DFT results

Crystal, Space group, System, Method, Result
Mn3FeV2Al2, "Fmmm, orthorhombic", -, PBEsol+DMFT, largest lasting moment of a d shell in the paramagnet 0.844 μB; largest instantaneous moment of a d shell 2.078 μB; mass enhancement of the quasiparticles 1.874
Cr2NiAu, "P4/mmm, tetragonal", "ε = +2.4% along [110], all other strain components zero", PBEsol+DMFT, largest lasting moment of a d shell in the paramagnet 3.662 μB; largest instantaneous moment of a d shell 3.875 μB
FePd2Ni5, "I4/mmm, tetragonal", at 1.5 GPa, PBEsol+DMFT, largest lasting moment of a d shell in the paramagnet 2.621 μB; largest instantaneous moment of a d shell 2.819 μB
Y4PdAu2Zn, "R-3m, rhombohedral", "ε = +2% along [11-20], all other strain components zero", PBEsol+DMFT, largest lasting moment of a d shell in the paramagnet 0.015 μB; largest instantaneous moment of a d shell 0.726 μB; mass enhancement of the quasiparticles 1.001
AgNiI4, "C2, monoclinic", under +4.5% shear between [010] and [100], PBEsol+DMFT, largest lasting moment of a d shell in the paramagnet 0.458 μB; largest instantaneous moment of a d shell 1.052 μB; mass enhancement of the quasiparticles 1.410
ScBi3Ru2O9, "C2/m, monoclinic", -, PBEsol+DMFT, largest lasting moment of a d shell in the paramagnet 0.647 μB; largest instantaneous moment of a d shell 1.412 μB; mass enhancement of the quasiparticles 2.017
NiAg2In3, "P3m1, trigonal", -, PBEsol+DMFT, largest lasting moment of a d shell in the paramagnet 0.170 μB; largest instantaneous moment of a d shell 0.972 μB; mass enhancement of the quasiparticles 1.335
ZrAl3-type MnPd3, -, "biaxial ε_∥ = -2%, (100) plane", PBEsol+DMFT, largest lasting moment of a d shell in the paramagnet 4.097 μB; largest instantaneous moment of a d shell 4.177 μB
MnNiGa, "P63/mmc, hexagonal", -, PBEsol+DMFT, largest lasting moment of a d shell in the paramagnet 3.161 μB; largest instantaneous moment of a d shell 3.405 μB
MoMnAs, "P4/nmm, tetragonal", -, PBEsol+DMFT, largest lasting moment of a d shell in the paramagnet 2.999 μB; largest instantaneous moment of a d shell 3.289 μB
TiMoCo3Al3, "P-4m2, tetragonal", -, PBEsol+DMFT, largest lasting moment of a d shell in the paramagnet 0.166 μB; largest instantaneous moment of a d shell 1.692 μB; mass enhancement of the quasiparticles 1.278
Hf6CoSe2, "P-62m, hexagonal", +0.8% uniaxial deformation along [1-100], PBEsol+DMFT, largest lasting moment of a d shell in the paramagnet 0.101 μB; largest instantaneous moment of a d shell 1.439 μB; mass enhancement of the quasiparticles 1.044
Al4Co5, I4/mmm, on the lattice of Fe4Co5, PBEsol+DMFT, largest lasting moment of a d shell in the paramagnet 0.506 μB; largest instantaneous moment of a d shell 1.469 μB; mass enhancement of the quasiparticles 1.974
MnFe3PtNi, "Pmm2, orthorhombic", at 7.5 GPa, PBEsol+DMFT, largest lasting moment of a d shell in the paramagnet 1.839 μB; largest instantaneous moment of a d shell 2.399 μB; mass enhancement of the quasiparticles 3.015
Ni3Se4, "Fd-3m, cubic", "under biaxial strain of +1.5% in the (001) plane, other dimensions fixed", PBEsol+DMFT, largest lasting moment of a d shell in the paramagnet 0.130 μB; largest instantaneous moment of a d shell 1.098 μB; mass enhancement of the quasiparticles 1.315
Fe6Mn3PdNi2, "P4/mmm, tetragonal", -, PBEsol+DMFT, largest lasting moment of a d shell in the paramagnet 1.309 μB; largest instantaneous moment of a d shell 2.235 μB; mass enhancement of the quasiparticles 2.557
Mg3Y3RhAgCu, "P-6, hexagonal", -, PBEsol+DMFT, largest lasting moment of a d shell in the paramagnet 0.013 μB; largest instantaneous moment of a d shell 1.141 μB; mass enhancement of the quasiparticles 1.005
CuCrTe2, R-3m, at 2 GPa, PBEsol+DMFT, largest lasting moment of a d shell in the paramagnet 3.228 μB; largest instantaneous moment of a d shell 3.455 μB
MnHg3Se4, "P-43m, cubic", -, PBEsol+DMFT, largest lasting moment of a d shell in the paramagnet 4.489 μB; largest instantaneous moment of a d shell 4.534 μB
AlCo2Cu5, "C2/m, monoclinic", -, PBEsol+DMFT, largest lasting moment of a d shell in the paramagnet 0.776 μB; largest instantaneous moment of a d shell 1.501 μB; mass enhancement of the quasiparticles 2.194
NbAgCu4, "F-43m, cubic", -, PBEsol+DMFT, largest lasting moment of a d shell in the paramagnet 0.250 μB; largest instantaneous moment of a d shell 1.855 μB; mass enhancement of the quasiparticles 1.125
ZrMnZn3Hg, "R3m, rhombohedral", +1.6% uniaxial deformation along [0001], PBEsol+DMFT, largest lasting moment of a d shell in the paramagnet 2.322 μB; largest instantaneous moment of a d shell 2.929 μB
CoNiCu, "P3m1, trigonal", at 8 GPa, PBEsol+DMFT, largest lasting moment of a d shell in the paramagnet 0.843 μB; largest instantaneous moment of a d shell 1.601 μB; mass enhancement of the quasiparticles 2.181
LaFePdSb2, P4/nmm, -, PBEsol+DMFT, largest lasting moment of a d shell in the paramagnet 0.810 μB; largest instantaneous moment of a d shell 1.848 μB; mass enhancement of the quasiparticles 1.587
Ca2Co2N3, "C2/m, monoclinic", at 15 GPa, PBEsol+DMFT, largest lasting moment of a d shell in the paramagnet 0.363 μB; largest instantaneous moment of a d shell 1.612 μB; mass enhancement of the quasiparticles 1.445
MoTe2, "P63mc, hexagonal", constrained to the ZrTe2 lattice, PBEsol+DMFT, largest lasting moment of a d shell in the paramagnet 1.504 μB; largest instantaneous moment of a d shell 2.337 μB; mass enhancement of the quasiparticles 2.752
NiZnC6N6, "Fm-3m, cubic", -, PBEsol+DMFT, largest lasting moment of a d shell in the paramagnet 0.000 μB; largest instantaneous moment of a d shell 1.073 μB
Mn5CoZn4, P4/mmm, -, PBEsol+DMFT, largest lasting moment of a d shell in the paramagnet 3.318 μB; largest instantaneous moment of a d shell 3.491 μB
D022 TiAl3, -, -, PBEsol+DMFT, largest lasting moment of a d shell in the paramagnet 0.160 μB; largest instantaneous moment of a d shell 1.669 μB; mass enhancement of the quasiparticles 1.139
ScCr2Ge2, "I4/mmm, tetragonal", "biaxial ε_∥ = -0.5%, (001) plane", PBEsol+DMFT, largest lasting moment of a d shell in the paramagnet 2.665 μB; largest instantaneous moment of a d shell 3.182 μB
La2CoCuGe2, "P-6m2, hexagonal", -, PBEsol+DMFT, largest lasting moment of a d shell in the paramagnet 0.351 μB; largest instantaneous moment of a d shell 1.494 μB; mass enhancement of the quasiparticles 1.258
CaMg2NiSe4, Fmmm, -, PBEsol+DMFT, largest lasting moment of a d shell in the paramagnet 0.508 μB; largest instantaneous moment of a d shell 1.154 μB; mass enhancement of the quasiparticles 1.911